[Stillinger-Weber (force field)] rhombohedral Hg1 S4 Se1 Zn4 [No. 160]: compression modulus = 82 GPa
[rVV10] orthorhombic As2 B3 Ga1 N2 [No. 25]: cell parameter a = 3.177 Å, lattice parameter b = 6.692 Å, c-axis lattice parameter = 5.529 Å, calculated density = 3.955 g/cc, mean NN distance = 1.644 Å, minimum first-shell distance around As = 1.894 Å
[PBE] trigonal O2 Ti1 [No. 152]: cell parameter a = 5.751 Å, c-axis lattice parameter = 6.319 Å, calculated density = 2.198 g/cc, mean NN distance = 1.821 Å, minimum first-shell distance around O = 1.821 Å, longest O bond length in the first coordination shell = 1.821 Å [measured: O2 Ti1 (tetragonal): density = 4.25 g/cm³ (theoretical (fully dense))]
[PBEsol] orthorhombic Ag1 Cu3 Ni2 Sn2 [No. 25], +0.75% uniaxial strain along [100]: calculated band gap = 0.0 eV